With BEEF-vdW on rev-vdW-DF2 geometries, we obtain for an ordered monolayer of the amine C10H6F17N (R-NH2 → RNH2*, R = 1H,1H,2H,2H-perfluorodecyl) on clean (10-10) facet of AlN (remark: not checked against measurements; a small difference, which magnifies errors; at one density or more, protons moved, so the layer isn't quite the equation's product) a reaction energy per added molecule (on going from 2.16 to 2.59 per nm², negative if favourable) of -3.7 eV and a reaction energy per added molecule (on going from 2.59 to 3.24 per nm², negative if favourable) of -3.2 eV. With rev-vdW-DF2, we obtain for an ordered monolayer of the phosphonic acid C6H7O3P (R-PO(OH)2 → RPO3H* + ½ H2, R = phenyl) on bare Pt(111) (remark: not checked against measurements; a small difference, which magnifies errors; at one density or more, includes a rearrangement of the surface) a reaction energy per added molecule (on going from 4.28 to 5.00 per nm², negative if favourable) of -1.3 eV. Calculations on an ordered monolayer of the thiol C11H25NS (R-SH → RS* + ½ H2, R = 11-aminoundecyl) on clean Ni(111) single-crystal surface with rev-vdW-DF2 (remark: not checked against measurements; a small difference, which magnifies errors) yield a reaction energy per added molecule (on going from 3.85 to 4.81 per nm², negative if favourable) of -2.5 eV and a reaction energy per added molecule (on going from 4.81 to 5.50 per nm², negative if favourable) of -3.1 eV. Calculations on an ordered monolayer of the phosphonic acid C4H11O3P (R-PO(OH)2 → RPO3H* + H*, R = butyl, H* on a surface anion) on bare β-Ga2O3(010) with BEEF-vdW on rev-vdW-DF2 geometries (remark: not checked against measurements; the uncoated surface has a lower, rebuilt form; a small difference, which magnifies errors; at one density or more, protons moved, so the layer isn't quite the equation's product; at one density or more, includes a rearrangement of the surface) yield a reaction energy per added molecule (on going from 1.46 to 2.91 per nm², negative if favourable) of -2.8 eV and a reaction energy per added molecule (on going from 2.91 to 4.37 per nm², negative if favourable) of -2.0 eV. With r2SCAN+rVV10 on rev-vdW-DF2 geometries, we obtain for an ordered monolayer of the phosphonic acid C6H6F9O3P (R-PO(OH)2 → RPO3H* + ½ H2, R = 1H,1H,2H,2H-perfluorohexyl) on clean Co(0001) single-crystal surface (remark: not checked against measurements; a small difference, which magnifies errors) a reaction energy per added molecule (on going from 2.72 to 3.17 per nm², negative if favourable) of -2.9 eV and a reaction energy per added molecule (on going from 3.17 to 3.81 per nm², negative if favourable) of -3.5 eV. With rev-vdW-DF2, we obtain for an ordered monolayer of the phosphonic acid C8H19O3P (R-PO(OH)2 → RPO3H* + H*, R = octyl, H* on a surface anion) on bare tetragonal SrTiO3(001), TiO2-ended (remark: not checked against measurements; a small difference, which magnifies errors) a reaction energy per added molecule (on going from 2.20 to 3.30 per nm², negative if favourable) of -4.0 eV. Calculations on an ordered monolayer of the alkene C8H7F9 (Si-H* + R-CH=CH2 → Si-CH2CH2R*, R = 1H,1H,2H,2H-perfluorohexyl) on Si(111), with one H on each top Si atom with rev-vdW-DF2 (remark: not checked against measurements; a small difference, which magnifies errors) yield a reaction energy per added molecule (on going from 2.23 to 2.61 per nm², negative if favourable) of -1.7 eV and a reaction energy per added molecule (on going from 2.61 to 3.13 per nm², negative if favourable) of -1.8 eV. With optB88-vdW on rev-vdW-DF2 geometries, we obtain for an ordered monolayer of the thiol C6H6S (R-SH → RS* + ½ H2, R = phenyl) on bare Ta(110) (remark: not checked against measurements; a small difference, which magnifies errors; at one density or more, a ring has leant over, and binds through its carbons; at one density or more, a packing with broken molecules is lower, so the layer may not last) a reaction energy per added molecule (on going from 3.72 to 4.35 per nm², negative if favourable) of -2.1 eV. Calculations on an ordered monolayer of the amine C6H7N (R-NH2 → RNH2*, R = phenyl) on clean θ-TaN(0001) slab terminated in Ta with BEEF-vdW on rev-vdW-DF2 geometries (remark: not checked against measurements; the uncoated surface has a lower, rebuilt form; a small difference, which magnifies errors; at one density or more, a ring has leant over, and binds through its carbons) yield a reaction energy per added molecule (on going from 3.36 to 3.84 per nm², negative if favourable) of 1.3 eV and a reaction energy per added molecule (on going from 3.84 to 4.48 per nm², negative if favourable) of -0.9 eV. With rev-vdW-DF2, we obtain for an ordered monolayer of the alkyne C12H5F17 (R-C≡CH → RCC* + ½ H2, R = 1H,1H,2H,2H-perfluorodecyl) on bare Au(111) (remark: not checked against measurements; without the herringbone reconstruction; a small difference, which magnifies errors) a reaction energy per added molecule (on going from 2.29 to 2.75 per nm², negative if favourable) of -0.6 eV and a reaction energy per added molecule (on going from 2.75 to 3.43 per nm², negative if favourable) of -0.7 eV. Calculations on an ordered monolayer of the thiol C6H5F9S (R-SH → RS* + ½ H2, R = 1H,1H,2H,2H-perfluorohexyl) on bare NiAl(110) with BEEF-vdW on rev-vdW-DF2 geometries (remark: not checked against measurements; a small difference, which magnifies errors) yield a reaction energy per added molecule (on going from 2.47 to 2.89 per nm², negative if favourable) of -1.4 eV and a reaction energy per added molecule (on going from 2.89 to 3.46 per nm², negative if favourable) of -1.5 eV. With rev-vdW-DF2, we obtain for an ordered monolayer of the thiol C12H26S (R-SH → RS* + ½ H2, R = dodecyl) on bare Cu(110) (remark: not checked against measurements; without the metal adatoms that real thiolates bind; a thicker slab binds a little more weakly; a small difference, which magnifies errors) a reaction energy per added molecule (on going from 3.72 to 4.46 per nm², negative if favourable) of -2.8 eV and a reaction energy per added molecule (on going from 4.46 to 5.58 per nm², negative if favourable) of -2.4 eV. With r2SCAN+rVV10 on rev-vdW-DF2 geometries, we obtain for an ordered monolayer of the phosphonic acid C11H26NO3P (R-PO(OH)2 → RPO3H* + H*, R = 11-aminoundecyl, H* on a surface anion) on bare rutile TiO2(110) (remark: not checked against measurements; sensitive to the slab's thickness; a small difference, which magnifies errors; at one density or more, not every molecule is bonded to the surface; at one density or more, protons moved, so the layer isn't quite the equation's product) a reaction energy per added molecule (on going from 3.49 to 5.23 per nm², negative if favourable) of -2.0 eV. Calculations on an ordered monolayer of the amine C10H6F17N (R-NH2 → RNH2*, R = 1H,1H,2H,2H-perfluorodecyl) on bare Rh(111) with BEEF-vdW on rev-vdW-DF2 geometries (remark: not checked against measurements; a small difference, which magnifies errors) yield a reaction energy per added molecule (on going from 2.30 to 2.68 per nm², negative if favourable) of -2.1 eV and a reaction energy per added molecule (on going from 2.68 to 3.22 per nm², negative if favourable) of -1.0 eV. With rev-vdW-DF2, we obtain for an ordered monolayer of the phosphonic acid C6H7O3P (R-PO(OH)2 → RPO3H* + H*, R = phenyl, H* on a surface anion) on clean (100) facet of MgO (remark: not checked against measurements; a small difference, which magnifies errors; at one density or more, protons moved, so the layer isn't quite the equation's product; at one density or more, the molecules pull a cation off the surface, and may etch it) a reaction energy per added molecule (on going from 3.25 to 3.79 per nm², negative if favourable) of -4.8 eV and a reaction energy per added molecule (on going from 3.79 to 4.55 per nm², negative if favourable) of -3.1 eV.